CaLa2NiO6 (Cmc21) / r2SCAN+U / V/N 15.3 Å³/atom
AgAuBr4 (silver gold bromide) (C2/c) / rev-vdW-DF2 / V/N 27.3 Å³/atom